| Formula | Space group | Method | Static dielectric constant κ |
|---|---|---|---|
| triclinic BeCdGeS3O | P1 | GGA-PBEsol | 10 |
| Rb2PdH2 | I4/mmm | r²SCAN+D3(BJ) | 8 |